First-principles data

O vacancy near the amorphous Al2O3/amorphous SiO2 interface, z = 3.1 Å into a-SiO2 (z = 0 at interface 1), bonding neighbors: 2 Si
functional: HISS
remark: one site in one model; a metastable level in HSE06; includes a wider rearrangement of the stack; the same calculation in HSE06 missed its lab check
transition level above valence band of amorphous Al2O3 (+2/+1): 3.22 eV
transition level above valence band of amorphous Al2O3 (+1/0): 1.97 eV